At the DFT-r2SCAN level, MnAlGe (manganese aluminum germanide) (Cm, no. 8) shows an EFG Vzz (Mn) of 2.39 ×10²¹ V/m², a ηQ(Mn) of 0.39, a Mn quadrupolar coupling constant CQ (absolute value) of 19.0 MHz, a highest pure quadrupole resonance frequency of manganese of 5.56 MHz, an EFG Vzz (Al) of 0.80 ×10²¹ V/m² and a ηQ(Al) of 0.97. According to DFT-r2SCAN, LaCuS2O8 (P-3m1, no. 164) has an EFG Vzz (La) of -23.6 ×10²¹ V/m², a ηQ(La) of 0.00, a La quadrupolar coupling constant CQ (absolute value) of 117 MHz, a highest pure quadrupole resonance frequency of lanthanum of 25.1 MHz, an EFG Vzz (Cu) of 0.32 ×10²¹ V/m² and a ηQ(Cu) of 0.00.